Task: estimate the HSE06 on r²SCAN geometries result for an O atom (bonded to 1 In and 3 Ga at 1.86 to 2.51 Å) in amorphous In-Ga-Zn oxide (In:Ga:Zn = 1:4:1) (defect-free, quenched sample 3) (remark: such values missed their lab check; a learned potential made the glass; the sign means little, as η is near 1).
Answer: ¹⁷O C_Q 2.66 MHz

Q: What does HSE06 on r²SCAN geometries give for an O atom (bonded to 4 Zn; 3.07 Å from the defect) at an O vacancy (charge 0; the missing O was bonded to 4 Zn; nearest metals Zn at 1.6 Å, Zn at 1.7 Å, Zn at 1.8 Å, Zn at 2.5 Å and In at 3.0 Å) in amorphous In-Zn oxide (In:Zn = 1:5) (remark: such values missed their lab check; a learned potential made the glass; it may ionize in a larger cell)?
A: The ¹⁷O C_Q is 4.20 MHz.

Task: estimate the r²SCAN result for an O atom (bonded to 2 In and 2 Zn; 2.82 Å from the defect) at an O vacancy (charge +2; the missing O was bonded to 1 In and 2 Ga; nearest metals In at 2.4 Å, Ga at 2.4 Å, Zn at 2.7 Å, Zn at 2.8 Å and Zn at 3.0 Å) in non-crystalline In–Ga–Zn oxide with [In]:[Ga]:[Zn] = 1:2:1 (remark: such values missed their lab check; a learned potential made the glass).
Answer: ¹⁷O C_Q 2.14 MHz and electric field gradient asymmetry parameter 0.71

Task: estimate the r²SCAN result for an O atom (bonded to 2 In and 2 Zn at 1.97 to 2.29 Å) in amorphous In-Ga-Zn oxide (In:Ga:Zn = 4:1:1) (defect-free, quenched sample 5) (remark: such values missed their lab check; a learned potential made the glass; the sign means little, as η is near 1).
Answer: ¹⁷O C_Q 1.87 MHz and electric field gradient asymmetry parameter 0.96

Q: What does LAK on r²SCAN geometries give for an O atom (bonded to 2 In and 1 Ga; 3.99 Å from the defect) at interstitial H (charge +1; as a hydroxyl; nearest metals Ga at 2.4 Å, In at 2.6 Å, In at 2.6 Å, In at 2.7 Å and In at 2.9 Å) in indium gallium oxide (amorphous, 1 In per 1 Ga) (remark: such values missed their lab check; a learned potential made the glass)?
A: The ¹⁷O C_Q is 5.04 MHz.

Task: estimate the r²SCAN result for an O atom (bonded to 4 In; 2.73 Å from the defect) at an O vacancy holding two H (charge +2; as one H on metal and a hydroxyl; the missing O was bonded to 4 In; nearest metals In at 2.1 Å, In at 2.2 Å, In at 2.5 Å, In at 2.6 Å and Ga at 3.6 Å) in amorphous In-Ga oxide (In:Ga = 2:1) (remark: such values missed their lab check; a learned potential made the glass).
Answer: ¹⁷O C_Q -2.77 MHz and electric field gradient asymmetry parameter 0.83

Task: estimate the HSE06 on r²SCAN geometries result for an O atom (bonded to 1 Ga and 2 Zn; 2.92 Å from the defect) at interstitial H (charge +1; as a hydroxyl; nearest metals Zn at 2.4 Å, Zn at 2.5 Å, Zn at 2.5 Å, Ga at 3.0 Å and Zn at 3.0 Å) in amorphous Ga-Zn oxide (Ga:Zn = 1:1) (remark: such values missed their lab check; a learned potential made the glass).
Answer: ¹⁷O C_Q 5.17 MHz

Q: What does HSE06 on r²SCAN geometries give for an O atom (bonded to 1 Ga and 2 Zn at 1.80 to 1.99 Å) in amorphous In-Ga-Zn oxide (In:Ga:Zn = 1:1:2) (defect-free, quenched sample 8) (remark: such values missed their lab check; a learned potential made the glass)?
A: The ¹⁷O C_Q is -3.86 MHz.

Task: estimate the HSE06 on r²SCAN geometries result for an O atom (bonded to 1 Ga and 2 Zn; 2.64 Å from the defect) at an O vacancy (charge +2; the missing O was bonded to 2 In and 2 Zn; nearest metals In at 2.3 Å, In at 2.5 Å, Zn at 2.5 Å, Zn at 2.7 Å and Zn at 2.8 Å) in non-crystalline In–Ga–Zn oxide with [In]:[Ga]:[Zn] = 5:1:3 (remark: such values missed their lab check; a learned potential made the glass; includes a lasting rearrangement of the glass).
Answer: ¹⁷O C_Q -2.86 MHz

Q: What does r²SCAN give for an O atom (bonded to 3 In and 1 Zn; 2.74 Å from the defect) at an O vacancy holding one H (charge +1; as H on metal; the missing O was bonded to 1 In, 1 Ga and 2 Zn; nearest metals Zn at 1.9 Å, Zn at 2.0 Å, Ga at 2.1 Å, In at 2.4 Å and In at 3.3 Å) in non-crystalline In–Ga–Zn oxide with [In]:[Ga]:[Zn] = 2:3:1 (remark: such values missed their lab check; a learned potential made the glass)?
A: The ¹⁷O C_Q is 1.48 MHz and the electric field gradient asymmetry parameter is 0.75.

Q: What does HSE06 on r²SCAN geometries give for an O atom (bonded to 1 In and 2 Ga; 3.98 Å from the defect) at an O vacancy holding one H (charge -1; as H on metal; the missing O was bonded to 1 In, 1 Ga and 1 Zn; nearest metals Zn at 1.9 Å, Ga at 1.9 Å, In at 2.2 Å, Ga at 3.2 Å and In at 3.7 Å) in non-crystalline In–Ga–Zn oxide with [In]:[Ga]:[Zn] = 3:2:1 (remark: such values missed their lab check; a learned potential made the glass; metals trap two of the electrons, and in HSE06 such forms are almost never as stable as charge +1)?
A: The ¹⁷O C_Q is 4.92 MHz.

Task: estimate the HSE06 on r²SCAN geometries result for an O atom (bonded to 2 In and 1 Ga; 3.00 Å from the defect) at an O vacancy (charge 0; the missing O was bonded to 2 In and 1 Ga; nearest metals In at 1.6 Å, Ga at 1.6 Å, In at 2.3 Å, In at 3.2 Å and Ga at 3.5 Å) in indium gallium oxide (amorphous, 3 In per 1 Ga) (remark: such values missed their lab check; a learned potential made the glass).
Answer: ¹⁷O C_Q 5.13 MHz

Task: estimate the r²SCAN result for an O atom (bonded to 4 In at 2.11 to 2.51 Å) in indium zinc oxide (amorphous, 1 In per 3 Zn) (defect-free, quenched sample 6) (remark: such values missed their lab check; a learned potential made the glass).
Answer: ¹⁷O C_Q 1.97 MHz and electric field gradient asymmetry parameter 0.70

Task: estimate the r²SCAN result for an O atom (bonded to 1 Ga and 3 Zn; 3.09 Å from the defect) at an O vacancy (charge 0; the missing O was bonded to 2 Ga and 1 Zn; nearest metals Zn at 1.5 Å, Ga at 1.9 Å, Ga at 2.4 Å, Ga at 2.9 Å and Zn at 3.2 Å) in amorphous Ga-Zn oxide (Ga:Zn = 1:2) (remark: such values missed their lab check; a learned potential made the glass; includes a lasting rearrangement of the glass).
Answer: ¹⁷O C_Q -2.36 MHz and electric field gradient asymmetry parameter 0.51

Task: estimate the LAK on r²SCAN geometries result for an O atom (bonded to 1 In and 2 Ga; 3.19 Å from the defect) at an O vacancy holding one H (charge -1; as H on metal; the missing O was bonded to 3 Ga; nearest metals Ga at 1.6 Å, Ga at 1.8 Å, Ga at 2.5 Å, Ga at 3.4 Å and Ga at 3.6 Å) in indium gallium oxide (amorphous, 1 In per 5 Ga) (remark: such values missed their lab check; a learned potential made the glass; metals trap two of the electrons, and in HSE06 such forms are almost never as stable as charge +1).
Answer: ¹⁷O C_Q 7.22 MHz

Q: What does r²SCAN give for an O atom (bonded to 3 Ga; to 4 Ga without the defect; 3.91 Å from the defect) at an O vacancy with one H 2.4 Å away (charge -1; as H on metal; the missing O was bonded to 4 Ga; the metals nearest to the vacant site are Ga at 1.2 Å, Ga at 1.5 Å, Ga at 3.2 Å, Ga at 3.4 Å and Ga at 3.4 Å) in Ga₂O₃ in the amorphous state (remark: such values missed their lab check; a learned potential made the glass; metals trap two of the electrons)?
A: The ¹⁷O C_Q is 4.23 MHz and the electric field gradient asymmetry parameter is 0.12.

Task: estimate the LAK on r²SCAN geometries result for an O atom (bonded to 2 In and 2 Zn; 3.61 Å from the defect) at interstitial H (charge -1; as a hydroxyl; nearest metals Zn at 2.6 Å, Zn at 2.6 Å, In at 2.6 Å, In at 2.8 Å and In at 2.8 Å) in amorphous In-Ga-Zn oxide (In:Ga:Zn = 2:1:3) (remark: such values missed their lab check; a learned potential made the glass; it may ionize in a larger cell; metals trap two of the electrons, and in HSE06 such forms are almost never as stable as charge +1; includes a lasting rearrangement of the glass).
Answer: ¹⁷O C_Q -2.93 MHz

Task: estimate the r²SCAN result for an O atom (bonded to 4 In at 2.11 to 2.49 Å) (the higher in coupling of 2 such) in indium zinc oxide (amorphous, 5 In per 1 Zn) (defect-free, quenched sample 5) (remark: such values missed their lab check; a learned potential made the glass).
Answer: ¹⁷O C_Q 2.96 MHz and electric field gradient asymmetry parameter 0.30

Q: What does r²SCAN give for an O atom (bonded to 1 In and 2 Zn; 2.89 Å from the defect) at interstitial H (charge -1; as H on metal; nearest metals In at 1.8 Å, In at 2.0 Å, Ga at 3.2 Å, Zn at 3.3 Å and Ga at 3.5 Å) in amorphous In-Ga-Zn oxide (In:Ga:Zn = 3:1:1) (remark: such values missed their lab check; a learned potential made the glass; usually not the lowest form at this charge)?
A: The ¹⁷O C_Q is 4.91 MHz and the electric field gradient asymmetry parameter is 0.49.

Task: estimate the r²SCAN result for an O atom (neighbours Zn at 1.90 Å (which has 3 O), Zn at 1.97 Å (4 O), Zn at 2.02 Å (4 O), Zn at 2.05 Å (4 O); 2.74 Å from the defect) at an O vacancy (charge +2; the missing O was bonded to 1 Ga and 3 Zn; nearest metals Zn at 2.3 Å, Zn at 2.5 Å, Zn at 2.6 Å, Ga at 2.8 Å and Zn at 3.2 Å) in non-crystalline In–Ga–Zn oxide with [In]:[Ga]:[Zn] = 1:3:6 (remark: such values missed their lab check; a learned potential made the glass; includes a lasting rearrangement of the glass).
Answer: ¹⁷O C_Q 3.64 MHz and electric field gradient asymmetry parameter 0.24

Q: What does LAK on r²SCAN geometries give for an O atom (bonded to 2 In and 1 Ga; 3.03 Å from the defect) at an O vacancy holding two H (charge 0; as two H on metals; the missing O was bonded to 2 In and 1 Ga; nearest metals Ga at 1.9 Å, Ga at 2.7 Å, In at 2.9 Å, Ga at 3.2 Å and In at 3.3 Å) in indium gallium oxide (amorphous, 1 In per 2 Ga) (remark: such values missed their lab check; a learned potential made the glass)?
A: The ¹⁷O C_Q is 5.62 MHz.

Task: estimate the HSE06 on r²SCAN geometries result for an O atom (bonded to 3 Ga; 2.79 Å from the defect) at interstitial H (charge -1; as H on metal; nearest metals Ga at 1.6 Å, Ga at 2.5 Å, Ga at 2.9 Å, Ga at 3.0 Å and Ga at 3.2 Å) in amorphous Ga-Zn oxide (Ga:Zn = 2:1) (remark: such values missed their lab check; a learned potential made the glass; usually not the lowest form at this charge).
Answer: ¹⁷O C_Q 6.03 MHz

Task: estimate the LAK on r²SCAN geometries result for an O atom (bonded to 3 Ga; 2.33 Å from the defect) at an O vacancy with one H 2.8 Å away (charge -1; as H on metal; the missing O was bonded to 3 Ga; the metals nearest to the vacant site are Ga at 1.5 Å, Ga at 1.6 Å, Ga at 2.3 Å, Ga at 2.9 Å and Ga at 3.1 Å) in gallium zinc oxide (amorphous, 5 Ga per 1 Zn) (remark: such values missed their lab check; a learned potential made the glass; metals trap two of the electrons).
Answer: ¹⁷O C_Q 5.76 MHz

Q: What does r²SCAN give for an O atom (bonded to 3 In and 1 Zn; 2.91 Å from the defect) at an O vacancy holding two H (charge 0; as two H on metals; the missing O was bonded to 4 In; nearest metals In at 1.7 Å, In at 2.4 Å, In at 2.4 Å, In at 2.8 Å and Zn at 3.7 Å) in indium zinc oxide (amorphous, 2 In per 1 Zn) (remark: such values missed their lab check; a learned potential made the glass; includes a lasting rearrangement of the glass)?
A: The ¹⁷O C_Q is 2.97 MHz and the electric field gradient asymmetry parameter is 0.36.